DFT results

At the MACE-MPA-0 (machine-learned potential) level, Al2BaS4 (Ama2, no. 40) shows an average volume per atom of 26.7 Å^3/atom.